At the r²SCAN+rVV10 level, monoclinic Y2CoGa3 (space group Cm) shows a cell volume per atom of 18.8 Å³/atom.